* magnesium silver tin sulfide MgAg2SnS4 (P-42m), -3% biaxial strain in the (001) plane, other dimensions held: PET-OMat-S (machine-learned potential) (remark: without LO-TO splitting) highest-frequency Γ mode without LO–TO splitting 367 1/cm
* Sr2ZnTe2F2 (P-4m2), +3.6% biaxial strain in the (100) plane: DFT (r2SCAN) (remark: without LO-TO splitting) highest-frequency Γ mode without LO–TO splitting 269 1/cm
* Ba2ZnTeO6 (Fm-3m): PET-OMAD-S (machine-learned potential) (remark: without LO-TO splitting) highest-frequency Γ mode without LO–TO splitting 663 1/cm
* cobalt aluminum silicide Co2AlSi (Fm-3m), +0.8% biaxial strain in the (110) plane: MACE-MPA-0 (machine-learned potential) (remark: without LO-TO splitting) highest-frequency Γ mode without LO–TO splitting 359 1/cm
* Sb2Se2Te (R3m), -3% uniaxial strain along [0001], other dimensions held: DFT (LDA) (remark: without LO-TO splitting) highest-frequency Γ mode without LO–TO splitting 191 1/cm
* hafnium zirconium ruthenium phosphide HfZrRu2P2 (P-4m2): PET-OMAD-S (machine-learned potential) (remark: without LO-TO splitting) highest-frequency Γ mode without LO–TO splitting 258 1/cm
* In2Ga3P3Bi2 (R3m), on the lattice of In2Ga3As3Bi2: PET-MAD-S 1.6 (machine-learned potential) (remark: without LO-TO splitting) highest-frequency Γ mode without LO–TO splitting 342 1/cm
* CsAsS2 (R-3m): vdW-DF-C09 (remark: without LO-TO splitting) highest-frequency Γ mode without LO–TO splitting 273 1/cm
* Sn2Ge3SeTe4 (R3m), -2.4% biaxial strain in the (11-20) plane: r2SCAN+rVV10 (remark: without LO-TO splitting) highest-frequency Γ mode without LO–TO splitting 178 1/cm
* ordered Cd0.2Zn0.8Te (R3m): DFT-PBEsol (remark: without LO-TO splitting) highest-frequency Γ mode without LO–TO splitting 196 1/cm
* calcium silver copper arsenide Ca2AgCuAs2 (P-6m2), on the lattice of Sr2AgCuAs2: DFT (r2SCAN) (remark: without LO-TO splitting) highest-frequency Γ mode without LO–TO splitting 204 1/cm
* rhodium copper silicide Rh2CuSi (Fm-3m): DFT-PBEsol (remark: without LO-TO splitting) highest-frequency Γ mode without LO–TO splitting 269 1/cm
* BaSrCaFeO5 (Imm2): DFT-PBEsol (remark: without LO-TO splitting) highest-frequency Γ mode without LO–TO splitting 574 1/cm
* germanium(II) sulfide (P3m1): rev-vdW-DF2 (remark: without LO-TO splitting) highest-frequency Γ mode without LO–TO splitting 343 1/cm
* zirconium platinum sulfide ZrPtS4 (Cm): r2SCAN+D3(BJ) (remark: without LO-TO splitting) highest-frequency Γ mode without LO–TO splitting 363 1/cm
* Y2AgSn (P4/mmm): DFT (r2SCAN) (remark: without LO-TO splitting) highest-frequency Γ mode without LO–TO splitting 182 1/cm